{"formula": "CaTa2F12", "sg": "P21", "xc": "r²SCAN+rVV10", "sliding energy barrier [meV/Å²]": 1.71, "interlayer sliding barrier (at the harder gap if there are two) [meV/Å²]": 1.71}
{"formula": "Hg3Bi2Sb2", "sg": "R-3m", "xc": "r²SCAN+D4", "sliding energy barrier [meV/Å²]": 8.26, "interlayer sliding barrier (at the harder gap if there are two) [meV/Å²]": 8.26}
{"formula": "Ru2Si2O9", "sg": "Cm", "xc": "r²SCAN+rVV10", "sliding energy barrier [meV/Å²]": 5.05}
{"formula": "GaS", "sg": "C2/m", "xc": "r²SCAN+rVV10", "sliding energy barrier [meV/Å²]": 1.17, "interlayer sliding barrier (at the harder gap if there are two) [meV/Å²]": 1.17}